MoSnN2 in R-3m, at 7.5 GPa by r2SCAN+rVV10 -> V/N 12.2 Å3/atom
MgZnO2 in Cm by rigid-ion Morse (force field) -> V/N 11.8 Å3/atom
Al2PAs in P-4m2 by PBEsol -> V/N 21.7 Å3/atom
B2AsN in R3m by SevenNet-l3i5 (machine-learned potential) -> V/N 9.6 Å3/atom